[r2SCAN with a full core hole] amorphous gallium zinc oxide with an atomic Ga:Zn ratio of 2:1, O atom (of a hydroxyl; neighbours Ga at 1.84 Å (which has 4 O), Ga at 1.92 Å (5 O); H at 0.993 Å; 0.99 Å from the defect) at interstitial H (charge +1; as a hydroxyl; nearest metals Ga at 2.3 Å, Ga at 2.4 Å, Ga at 2.6 Å, Ga at 3.3 Å and Ga at 3.3 Å), 1 eV broadening applied, energy calibrant: measured ZnO peak (remark: not checked against measurements; a learned potential made the glass): O K-edge absorption cross section at the 1st of 2 peaks = 0.94 Mb, O K-edge absorption cross section at the 2nd of 2 peaks = 1.47 Mb
[r2SCAN with a full core hole] underdense amorphous InGaZnO₄ of density 5.53 g/cm³, O atom (neighbours Ga at 1.84 Å (which has 4 O), Zn at 1.98 Å (4 O), Zn at 1.99 Å (4 O), In at 2.28 Å (6 O)), pristine structure from quench run 8, 1 eV line broadening, absolute energy scale set by the measured peak of ZnO (remark: not checked against measurements; a learned potential made the glass): O K-edge absorption cross section at the 1st of 3 peaks = 1.13 Mb, O K-edge absorption cross section at the 2nd of 3 peaks = 1.10 Mb, O K-edge XANES intensity at the top of peak 3 of 3 (as a cross section) = 0.35 Mb
[LAK with a full core hole on r2SCAN geometries] amorphous In-Ga-Zn-O (In:Ga:Zn = 2:1:3), O atom (neighbours Zn at 2.01 Å (which has 4 O), Zn at 2.04 Å (5 O), In at 2.12 Å (5 O), In at 2.15 Å (5 O); 2.12 Å from the defect) at an O vacancy (charge +2; the missing O was bonded to 1 In, 1 Ga and 2 Zn; nearest metals Zn at 1.8 Å, In at 2.1 Å, Zn at 2.5 Å, Ga at 2.7 Å and Zn at 3.1 Å), 1 eV broadening applied, energy calibrant: measured ZnO peak (remark: not checked against measurements; a learned potential made the glass; includes a lasting rearrangement of the glass): O K-edge absorption cross section at the 1st of 5 peaks = 0.79 Mb, O K-edge absorption cross section at the 2nd of 5 peaks = 0.95 Mb, O K-edge XANES intensity at the top of peak 3 of 5 (as a cross section) = 0.49 Mb, photoabsorption cross-section σ at O K-edge peak 4 of 5 = 0.60 Mb, photoabsorption cross-section σ at O K-edge peak 5 of 5 = 0.48 Mb
[r2SCAN with a full core hole] amorphous In-Ga oxide (In:Ga = 3:1), mean spectrum of 8 random O atoms, defect-free, quenched sample 5, 1 eV broadening, energy scale calibrated to ZnO's measured peak (remark: not checked against measurements; a learned potential made the glass): O K-edge absorption cross section at the 1st of 2 peaks = 1.04 Mb, O K-edge absorption cross section at the 2nd of 2 peaks = 0.72 Mb
[r2SCAN with a full core hole] amorphous In-Ga oxide (In:Ga = 1:5), O atom (neighbours Ga at 1.84 Å (which has 4 O), Ga at 1.89 Å (4 O), In at 2.20 Å (5 O); 2.44 Å from the defect) at an O vacancy (charge +2; the missing O was bonded to 3 Ga; nearest metals Ga at 2.1 Å, Ga at 2.6 Å, Ga at 2.7 Å, Ga at 3.1 Å and Ga at 3.4 Å), 1 eV broadening, energy scale calibrated to ZnO's measured peak (remark: not checked against measurements; a learned potential made the glass; includes a lasting rearrangement of the glass): O K-edge absorption cross section at the 1st of 3 peaks = 1.63 Mb, O K-edge absorption cross section at the 2nd of 3 peaks = 0.88 Mb, O K-edge XANES intensity at the top of peak 3 of 3 (as a cross section) = 0.42 Mb
[r2SCAN with a full core hole] amorphous gallium zinc oxide with an atomic Ga:Zn ratio of 1:2, O atom (neighbours Ga at 1.93 Å (which has 4 O), Zn at 1.95 Å (4 O), Zn at 2.00 Å (4 O), Zn at 2.11 Å (5 O); 1.43 Å from the defect) at an O vacancy (charge +2; the missing O was bonded to 1 Ga and 3 Zn; nearest metals Ga at 1.8 Å, Zn at 2.2 Å, Zn at 2.3 Å, Zn at 2.3 Å and Zn at 3.1 Å), 1 eV broadening applied, energy calibrant: measured ZnO peak (remark: not checked against measurements; a learned potential made the glass): O K-edge absorption cross section at the 1st of 4 peaks = 1.11 Mb, O K-edge absorption cross section at the 2nd of 4 peaks = 1.04 Mb, O K-edge XANES intensity at the top of peak 3 of 4 (as a cross section) = 0.90 Mb, photoabsorption cross-section σ at O K-edge peak 4 of 4 = 0.47 Mb
[r2SCAN with half a core hole] amorphous In-Ga-Zn-O (In:Ga:Zn = 3:2:1), O atom (of a hydroxyl; neighbours Zn at 2.05 Å (which has 5 O), In at 2.16 Å (6 O), In at 2.63 Å (6 O); H at 0.975 Å; 0.97 Å from the defect) at interstitial H (charge +1; as a hydroxyl; nearest metals Zn at 2.4 Å, Ga at 2.5 Å, In at 2.6 Å, In at 2.9 Å and Ga at 3.0 Å), 1 eV broadening applied, energy calibrant: measured ZnO peak (remark: not checked against measurements; a learned potential made the glass): O K-edge absorption cross section at the 1st of 2 peaks = 0.82 Mb, O K-edge absorption cross section at the 2nd of 2 peaks = 1.39 Mb
[r2SCAN with a full core hole] amorphous In-Ga-Zn-O (In:Ga:Zn = 3:1:2), O atom (neighbours Zn at 1.98 Å (which has 4 O), Zn at 2.04 Å (4 O), In at 2.18 Å (5 O), In at 2.26 Å (5 O); 2.41 Å from the defect) at an O vacancy (charge +2; the missing O was bonded to 2 In and 1 Zn; nearest metals Zn at 2.2 Å, In at 2.6 Å, In at 2.6 Å, Zn at 2.9 Å and In at 3.1 Å), 1 eV broadening applied, energy calibrant: measured ZnO peak (remark: not checked against measurements; a learned potential made the glass): O K-edge absorption cross section at the 1st of 2 peaks = 1.17 Mb, O K-edge absorption cross section at the 2nd of 2 peaks = 0.46 Mb
[r2SCAN with half a core hole] amorphous indium zinc oxide with an atomic In:Zn ratio of 1:2, O atom (of a hydroxyl; neighbours Zn at 1.89 Å (which has 4 O), Zn at 1.94 Å (4 O), Zn at 2.05 Å (4 O); H at 1.060 Å; 1.06 Å from the defect) at interstitial H (charge +1; as a hydroxyl; nearest metals Zn at 2.4 Å, Zn at 2.4 Å, Zn at 2.5 Å, Zn at 2.6 Å and In at 2.6 Å), 1 eV broadening applied, energy calibrant: measured ZnO peak (remark: not checked against measurements; a learned potential made the glass): O K-edge absorption cross section at the 1st of 3 peaks = 1.20 Mb, O K-edge absorption cross section at the 2nd of 3 peaks = 1.26 Mb, O K-edge XANES intensity at the top of peak 3 of 3 (as a cross section) = 0.64 Mb
[r2SCAN with half a core hole] amorphous In-Ga-Zn oxide (In:Ga:Zn = 2:1:2), O atom (neighbours Zn at 1.95 Å (which has 4 O), Zn at 2.00 Å (4 O), Zn at 2.03 Å (5 O), In at 2.10 Å (5 O)), defect-free, quenched sample 5, 1 eV broadening, energy scale calibrated to ZnO's measured peak (remark: not checked against measurements; a learned potential made the glass): O K-edge absorption cross section at the 1st of 2 peaks = 1.10 Mb, O K-edge absorption cross section at the 2nd of 2 peaks = 0.93 Mb
[r2SCAN with half a core hole] amorphous indium gallium oxide with an atomic In:Ga ratio of 1:2, O atom (of a hydroxyl; neighbours Ga at 1.95 Å (which has 5 O), Ga at 2.06 Å (5 O), In at 2.39 Å (6 O); H at 0.973 Å; 0.97 Å from the defect) at interstitial H (charge +1; as a hydroxyl; nearest metals Ga at 2.3 Å, Ga at 2.4 Å, In at 2.8 Å, Ga at 3.0 Å and Ga at 3.0 Å), 1 eV broadening applied, energy calibrant: measured ZnO peak (remark: not checked against measurements; a learned potential made the glass): O K-edge absorption cross section at the 1st of 3 peaks = 1.16 Mb, O K-edge absorption cross section at the 2nd of 3 peaks = 1.38 Mb, O K-edge XANES intensity at the top of peak 3 of 3 (as a cross section) = 1.18 Mb
[r2SCAN with half a core hole] amorphous indium zinc oxide with an atomic In:Zn ratio of 5:1, O atom (neighbours In at 2.10 Å (which has 5 O), In at 2.11 Å (6 O), In at 2.14 Å (5 O), In at 2.34 Å (6 O); 2.11 Å from the defect) at an O vacancy (charge +2; the missing O was bonded to 4 In; nearest metals In at 2.1 Å, In at 2.4 Å, In at 2.6 Å, In at 3.1 Å and In at 3.1 Å), 1 eV broadening applied, energy calibrant: measured ZnO peak (remark: not checked against measurements; a learned potential made the glass): O K-edge absorption cross section at the 1st of 4 peaks = 1.41 Mb, O K-edge absorption cross section at the 2nd of 4 peaks = 0.76 Mb, O K-edge XANES intensity at the top of peak 3 of 4 (as a cross section) = 0.62 Mb, photoabsorption cross-section σ at O K-edge peak 4 of 4 = 0.61 Mb